Calculated properties

At the r2SCAN meta-GGA level, an In atom (neighbours O at 2.14, 2.15, 2.23, 2.27, 2.28 and 2.29 Å; nearest metal In at 3.16 Å; 4.65 Å from the defect) at interstitial H (charge 0; as H on metal; nearest metals In at 2.4 Å, Zn at 2.7 Å, Zn at 2.8 Å, Zn at 3.0 Å and In at 3.1 Å) in amorphous In-Ga-Zn oxide (In:Ga:Zn = 3:1:2) (remark: a learned potential made the glass; the structure isn't a minimum in HSE06; this form is never the stable one in HSE06) shows a net s spin on the atom (in its PAW sphere) of 0.001 electrons, a net p spin on the atom (in its PAW sphere) of 0.002 electrons and a net d spin on the atom (in its PAW sphere) of 0.001 electrons. At the r2SCAN+rVV10 level, an O-Hf3 dangling bond near the amorphous-HfO2/monolayer-MoS2 heterointerface (1.8 Å into the amorphous HfO2 from interface 1, total charge 0, reaction: O-H + H′2 → O-H′ + HH′) (remark: one path at one site in one model; not checked against measurements) shows an energy of the initial state relative to the neutral passivated site alone and H2 in the gas of 0.17 eV, an energy of the transition state relative to the neutral passivated site alone and H2 in the gas of 1.10 eV and an energy of the final state relative to the neutral passivated site alone and H2 in the gas of 0.24 eV. According to HSE06-D3//r2SCAN+rVV10, SiCl4 adsorbed on β-Si3N4(0001) with 6.0 F and 6.0 NH per nm² (coverage 0.67 per nm², intact) (remark: not checked against measurements) has an adsorption energy (negative if bound) of -0.46 eV. According to HSE06 hybrid DFT, a vacancy of N in wurtzite GaN (space group P63mc) (net spin 0 μB at charge +1 and 1 μB at charge 0) (remark: such barriers missed their lab check, and real ones can be far lower) has a classical capture barrier from the configuration-coordinate curves (electron capture at charge +1) of 0.14 eV and a classical capture barrier from the configuration-coordinate curves (hole capture at charge 0) of 1.97 eV. At the r2SCAN-D4//ωB97X-D3(BJ) level, the gas-phase dissociation Ge(OH)(acac) → Ge(acac) + OH (acac: acetylacetonato) (remark: not checked against measurements) shows a bond dissociation energy at 0 K of 4.30 eV. At the r2SCAN with HSE06 band edges level, an interstitial Pt atom in rhombohedral AlLaO3 (in the growth that favours it most, with chemical potentials relative to the elements of 0 eV for Pt) (remark: not converged with the cell's size; a lower state may be missing; not checked against measurements) shows a formation energy with Fermi level at valence band top (charge +3) of 1.58 eV. At the r2SCAN meta-GGA level, an O atom (bonded to 1 Ga and 2 Zn; to 1 In, 1 Ga and 2 Zn without the defect; 2.90 Å from the defect) at an O vacancy (charge +2; the missing O was bonded to 1 Ga and 2 Zn; nearest metals Zn at 2.2 Å, Ga at 2.5 Å, Zn at 2.8 Å, Ga at 3.1 Å and Ga at 3.5 Å) in amorphous InGaZnO4 (remark: such values missed their lab check; a learned potential made the glass) shows a quadrupole coupling C_Q of ¹⁷O of 4.18 MHz and a field-gradient asymmetry η of 0.76. At the non-spin-polarized r2SCAN+rVV10//rev-vdW-DF2 in VASP level, the reaction CH3NH2* → CH3NH* + H* on γ-TiAl(110) (remark: the same calculation in rev-vdW-DF2 missed its lab check; these minima needn't be the lowest) shows a forward barrier from the local minimum just before the transition state of 1.052 eV and a reverse barrier from the local minimum just after the transition state of 0.930 eV. According to harmonic transition-state theory on rev-vdW-DF2, the surface step Mo(OH)* + H* → Mo* + H2O* over Si-terminated Mo3Si(110) (remark: this method missed its lab check on barriers; the saddle is only one stage's, and another may be higher; DFT didn't follow the whole path) has a log10 of the forward rate constant in s⁻¹ (200 °C, per site at unit coverages) of -6.1, a log10 of the forward rate constant in s⁻¹ (300 °C, per site at unit coverages) of -2.8, a log10 of the forward rate constant in s⁻¹ (400 °C, per site at unit coverages) of -0.5 and a log10 of the backward rate constant in s⁻¹ (300 °C, per site at unit coverages) of 5.8. At the HSE06 ΔSCF on r2SCAN+rVV10 geometries level, a surface Al atom (bonded to 3 O, and to Cl of the adsorbate; 0.3 Å above the adsorbate-free surface's top heavy atom; one of 3 alike) beside reacted SnCl4 (split into Cl3Sn (on Al and O) and Cl (on Al)) on Al2O3(0001) (α phase, clean surface) (coverage 0.73 per nm²) (remark: its lab check passed, but had no case like this; other products may be lower) shows a core-level Al 2p3/2 binding-energy shift (relative to the substrate's own line) of 0.87 eV. At the r2SCAN ΔSCF on r2SCAN+rVV10 geometries level, an F atom (bonded to Ti, and to Ir of the surface; one of 2 alike) of intact adsorbed TiF4 on Ir(111) (clean surface) (coverage 0.98 per nm²) (remark: its lab check passed, but had no case like this) shows a core-level F 1s binding energy (from the Fermi level, calibrated to one measured line) of 683.39 eV. At the rev-vdW-DF2 level, TiBr3 adsorbed on N/Ti-terminated TiN(100) shows a zero-point energy change on adsorption of 0.03 eV, a net Bader charge on the adsorbate of -0.37 e, a work function change on adsorption (one adsorbate per 1.07 nm²) of 0.96 eV and a highest harmonic wavenumber of the adsorbate of 314 cm-1. At the r2SCAN molecular dynamics level, the O knock-on in HfO2 (monoclinic baddeleyite structure, axes a < b < c, β = 99°, bonded to 3 Hf, 192-atom cell at 0 K, kicked about 3° off the line of one of its bonds, away from that neighbour, 33° from pointing at a bonded neighbour, 112° from the c axis, on a line that passes 1.0 Å from the O atom 2.3 Å ahead) (remark: this method missed its lab check in oxides; from the kinematics of one head-on collision with a free atom) shows a minimum Xe ion energy to give the threshold recoil (for any lasting damage) of 73.3 eV and a minimum electron energy to give the threshold recoil (for any lasting damage) of 177 keV. At the HSE06//r2SCAN+rVV10 level, the reaction F(g) → F(surface) on initially bare Ge(100), with buckled dimers (p(2×2)), after adsorbing 12.5 F per nm² (1.28 nm² cell) (remark: r2SCAN+rVV10 missed its lab check on metals; a rebuilt layer, which a real surface needn't reach) shows a mean reaction energy (from zero up to this coverage) of -4.20 eV. At the r2SCAN meta-GGA level, S substituting for Cu at the coincidence interface of Al-terminated θ-CuAl2(001) with TiN(001) (most stable site, one solute atom per 0.72 nm², matched at 1:4 surface cells, rotated by 0°, TiN strained by 0.3% and 0.3%) (remark: an idealized interface, with no sites tried inside the TiN) shows a shortest S-Al distance from the solute of 2.32 Å, a shortest S-Ti distance from the solute of 2.70 Å, a shortest S-N distance from the solute of 2.92 Å, a shortest S-Cu distance from the solute of 3.01 Å, a Bader charge of the S solute of -1.72 e and a Voronoi volume of the S solute of 16.7 Å³. At the r2SCAN ΔSCF level, the metal atom (of those within 4 Å) whose 1s level changes most at interstitial H (charge +1) in a-In–Ga–Zn–O with cation ratio In:Ga:Zn = 2:1:2 (remark: not checked against measurements; a learned potential made the glass; some sites include a lasting rearrangement of the glass) shows a scatter (1σ) of the core-level In 3d binding-energy shift (over 6 sites where that is In) of 0.18 eV. According to PBEsol on rescaled r2SCAN geometries, an interstitial C atom in Ti (space group #194) (most stable site, C next to 6 Ti, C taken from CH4 with release of H2) (remark: the same calculation in r2SCAN missed its lab check on heats of solution) has a solution energy (without zero-point energy) of -0.35 eV and a solution energy (with zero-point energy from r2SCAN) of -0.89 eV. According to HSE06 (partly with r2SCAN force constants) + T-matrix and Boltzmann transport, oxygen vacancies in β-Ga2O3 (space group #12) (threefold (two tetrahedral Ga neighbors) O site, neutral, 1e20 defects/cm³, 300 K, relaxation-time approximation) (remark: the same calculation in r2SCAN missed its lab check; a lower structure may have been missed; this charge state may not be the stable one) has a phonon frequency (below which 50% of the heat is carried) of 2.1 THz and a phonon mean free path (below which 50% of the heat is carried) of 75 nm. At the transition-state theory on HSE06-D3(BJ)//r2SCAN+rVV10 level, the reaction MoO2Br2 → MoO2Br* + Br* on amorphous TiO2 with 4.1×10¹⁴ OH/cm² (1.46 nm² cell, gas at 10 Pa) (remark: r2SCAN+rVV10 missed its lab check on sticking probabilities; one patch of a glass that a learned potential made; the product can fall back, so it assumes a further step that takes 1 s; the saddle may be that of another motion; with estimated vibrations) shows a log10 of the net rate per site in s⁻¹, ignoring competing reactions (150 °C) of 3.0, a log10 of the net rate per site in s⁻¹, ignoring competing reactions (250 °C) of 0.0, a log10 of the net rate per site in s⁻¹, ignoring competing reactions (350 °C) of -2.3 and a log10 of the net rate per site in s⁻¹, ignoring competing reactions (450 °C) of -4.0. According to RPBE, the Σ17 (223)[1-10] symmetric tilt grain boundary in L12 Al3Sc (remark: not checked against measurements) has a work of separation of 1.76 J/m². At the HSE06 ΔSCF level, a Si atom (bonded to 3 O at 1.66 to 1.76 Å and 2 C at 2.02 to 2.12 Å; bonded to the added C; 1.2 Å into the amorphous SiO2 from the interface at the C face (000-1) of 4H-SiC) at interstitial C (charge 0; 0.4 Å into the amorphous SiO2 from the interface at the C face (000-1) of 4H-SiC) in a stack of model 3 of the polar SiO2/4H-SiC interfaces (remark: atoms' shifts narrowly missed their lab check; one small model of the interface; a lower structure may be missing; the frozen core made Si's shifts 12% too large in test molecules; includes this model's interface dipole; not converged with the cell's size) shows a core-level Si 2p binding-energy shift (relative to the mean line inside the 4H-SiC without the defect) of 1.76 eV. According to RPBE//rev-vdW-DF2, H2* → 2 H* on O-precovered Ru(0001) (7.9 O/nm²) (1.02 nm² cell) (remark: not checked against measurements) has a reaction energy (each species adsorbed separately) of -0.05 eV. At the RPBE//r2SCAN+rVV10 level, F-covered Mo(110) at a coverage of 14.3 F atoms/nm², starting from the clean surface (0.84 nm² cell) (remark: r2SCAN+rVV10 missed its lab check on level shifts) shows a work function of 5.65 eV and a change in work function from the unmodified surface of 1.26 eV. According to optB88-vdW//rev-vdW-DF2, the dissociation step *RhH(CO)3 → *RhH(CO)2 + *CO on the (111) facet of Rh (remark: this method puts whole depositions too far uphill) has a reaction energy (each species adsorbed separately) of -0.34 eV. At the RPBE//r2SCAN+rVV10 level, the etch step (*O)2Si(OH)2 + HF(g) + NH3(g) → (*O)SiF(OH)2 + *OH + NH3(g) (HF breaking the Si-O back bond, with NH3 as the proton's relay) on silanol-terminated alpha-quartz SiO2 (0001) surface, 9.7 OH nm⁻², all geminal (1.44 nm² cell) (remark: not checked against measurements; a better way to the gas may need less) shows a desorption energy of the gaseous product of 0.08 eV. At the ωB97M-V//ωB97X-D3(BJ) level, gaseous Cu(nacnac)(NH3) (name: ammine(N,N'-dimethyl-2,4-pentanediiminato)copper) (remark: not checked against measurements; the ion is at best metastable) shows an anion vertical detachment energy (the anion is in loosely held pieces) of 0.21 eV. At the scalar-relativistic Hartree-Fock level, the Ba + Pt system (two neutral atoms in free space) (lowest electronic state found, head-on collision, by centre-of-mass energy) (remark: not checked against measurements) shows a distance of closest approach (at 300 eV) of 1.033 Å, a distance of closest approach (at 1000 eV) of 0.778 Å and a distance of closest approach (at 3000 eV) of 0.572 Å. At the rev-vdW-DF2//r2SCAN+rVV10 level, butanethiol adsorbed on Cl-terminated Si(100)-(2×1), one Cl per surface dimer atom (1.18 nm² cell) (remark: not checked against measurements) shows a molecular adsorption energy (negative if bound) of -0.33 eV. At the r2SCAN ΔSCF on HSE06 geometries level, an N atom (bonded to 1 H at 1.01 Å and 2 Si at 1.68 to 1.72 Å; 3.6 Å from the defect's centre; 3.2 Å into the amorphous Si3N4 from the interface at the metal face (0001) of Al0.25Ga0.75N) at an N vacancy (charge +1; 3.4 Å into the amorphous Si3N4 from the interface at the metal face (0001) of Al0.25Ga0.75N) in a stack of Si3N4 on the polar faces of Al0.25Ga0.75N (remark: atoms' shifts narrowly missed their lab check; one small model of the interface) shows a core-level N 1s binding-energy shift (relative to the same atom without the defect) of 0.29 eV. At the r2SCAN-D4//ωB97X-D3(BJ) level, the gas-phase ion-pair formation e⁻ + SiH2(NHtBu)2 → SiH(NHtBu)2⁺ + H⁻ + e⁻ (remark: not checked against measurements) shows a thermochemical threshold energy at 0 K of 8.36 eV. At the RPBE on r2SCAN geometries level, Ni on N's site in Mo2N (space group I41/amd) (remark: not checked against measurements; the host's order may not be its lowest; the perfect host can distort, which makes this less sure; the ideal crystal is unstable in this method) shows a solution energy (against bulk Ni and N2) of 3.16 eV. According to transition-state theory with Eckart tunneling on r2SCAN-D4//ωB97X-D3(BJ), the gas-phase addition MoOCl3 + CH3OH → Mo(CH3O)(OH)Cl3 (remark: not checked against measurements; may be far slower at low pressure) has a log10 of the rate constant in cm³ molecule⁻¹ s⁻¹ (100 °C, high-pressure limit) of -20.6, a log10 of the rate constant in cm³ molecule⁻¹ s⁻¹ (200 °C, high-pressure limit) of -19.6, a log10 of the rate constant in cm³ molecule⁻¹ s⁻¹ (300 °C, high-pressure limit) of -18.8 and a log10 of the rate constant in cm³ molecule⁻¹ s⁻¹ (400 °C, high-pressure limit) of -18.2.